Calculated properties

* a single Sn adatom at a close-packed step of Mo(110): RPBE ΔE(terrace → step foot) -0.591 eV
* elemental ruthenium (Fm-3m), stretched along [221], otherwise unconstrained: r²SCAN elastic modulus E in the small-strain limit 560 GPa
* α-aluminium oxide, osmium replacing aluminum (Os_Al), charge -2, spin 1/2, about C1 symmetry, nucleus: O with 3 Al at 1.74 to 1.89 Å and 1 Os at 2.39 Å, 2.39 Å from the atom with the most spin: HSE06 (remark: this charge is never the stable one) ¹⁷O principal hyperfine coupling constant (smallest in magnitude) -127 MHz, ¹⁷O principal hyperfine coupling constant (middle by magnitude) -127 MHz, largest-magnitude principal value of the ¹⁷O hyperfine tensor -190 MHz, core-polarization contribution to the ¹⁷O isotropic hyperfine coupling constant 15.5 MHz
* amorphous Zn2SiO4 with one added Co atom, charge +2, Fermi level at the gap centre, ⟨lowest-energy site⟩ averaged over the simulation cells: PBEsol on r2SCAN geometries (remark: not checked against measurements; a learned potential made the glass) solution energy with respect to elemental bulk Co 0.40 eV, dissolution energy with respect to a free Co atom -5.42 eV
* bare monoclinic-phase HfO2(-111), reaction SiH4 → SiH3* + H* (dissociative adsorption), in-plane supercell area of 1.31 nm²: r2SCAN+rVV10 (remark: not checked against measurements) initial-state adsorption energy ΔE_ads (negative if energetically favourable) -0.81 eV, ΔE_rxn (separated reactants → product) -0.82 eV, reaction energy from infinitely separated reactants to the product, best site found -0.93 eV
* hafnium zirconate (P-1), lithium replacing zirconium (Li_Zr), ordered alloy: r2SCAN with HSE06 band edges + a polaron self-interaction correction (remark: a charge may not be stable; the host's gap may be too narrow; the carriers probably lie mostly on the host's atoms) trap level Et − Ev (2-/-) 1.55 eV, trap depth Ec − Et (2-/-) 3.83 eV
* O vacancy with added 2 H near the interface of SiO2 on Si0.75Ge0.25(110) strained to Si, depth in a-SiO2 = 0.3 Å, relative to interface 1: HISS (remark: one site in one model; a metastable level in HSE06; the passivant doesn't stay bonded at the defect; the same calculation in HSE06 missed its lab check) +2/+1 CTL relative to the Si0.75Ge0.25 VBM 0.70 eV
* the aqueous oxidation of the Si-Si bond of SiH2(NH2)-SiH3 (a cluster model of silicon-rich nitride) by H2O2, 3 further explicit waters, etchant at 1 mol/L, multistep oxidation: B3LYP-D4/C-PCM (remark: this method missed its lab check; probably overstates the barrier, as another protonated group would leave first) Gibbs energy change at 25 °C on going from the structure at the foot of the ωB97M-V barrier to the one at its top 47.4 kJ/mol
* zincite (zinc monoxide), aluminum–nitrogen complex (Al_Zn–N_O), charge-state-specific ground-state geometry: HSE06 (remark: the pair may not be bound; not checked against measurements) relaxation volume in charge state +1 with the Fermi level at the valence band maximum -0.7 Å^3, relaxation volume of the defect with charge +1, electron chemical potential at the CBM 1.9 Å^3, slope of defect formation energy vs. (001) biaxial tensile strain, charge state +1, Fermi level at VBM -46 meV/%, slope of defect formation energy vs. tensile strain, uniaxial stress along [100], charge +1, Fermi level at the valence band edge -13 meV/%
* amorphous indium gallium zinc oxide with an atomic ratio of In:Ga:Zn = 5:1:3, Zn atom (bonded to 5 O at 1.99 to 2.20 Å), defect-free quenched configuration #5: r2SCAN with semicore states (remark: such values missed their lab check; a learned potential made the glass; the sign means little, as η is near 1) ⁶⁷Zn NQCC (C_Q) -18.0 MHz
* aqueous cleavage of the Si-P bond of SiF3-PH2 (a cluster model of phosphorus-doped silicon) by F⁻, 1 M etchant, 3 more waters treated explicitly, associative channel: PBE0-D3(BJ)/SMD//B3LYP-D4 (remark: this method missed its lab check; the change with temperature is unreliable) log10 k (Eyring, per bond, k in s⁻¹, 80 °C, 1 M etchant) 4.7
* wurtzite AlN with Y on 8.33% of the cation sites, with the dopants filling adjacent basal planes in turn, stress-free, Al44Y4N48 cell, uniform polarization reversal through the layered hexagonal structure: r²SCAN (remark: not checked against measurements) activation barrier for ferroelectric switching 234.1 meV per formula unit, energy difference between the reversed and initial states at fixed dopant positions 0.0 meV per formula unit